r2SCAN+rVV10 gives an O atom (bonded to H and S; donating an H bond to O) of intact adsorbed MeSO3H on dehydrated amorphous SiO2 with strained, exposed Si sites and 1.4 free OH/nm² (coverage 0.69 × 10¹⁴ cm⁻²) (remark: one small patch, and a learned potential made the glass; the surface is metastable, as it has a lower form; at best metastable, as a reacted form is lower) an O–H bond length of 1.00 Å, an O–S bond length of 1.55 Å, a d(H···O) of the donated H-bond of 1.70 Å and a height h above the top non-H atom of the adsorbate-free slab of 0.5 Å.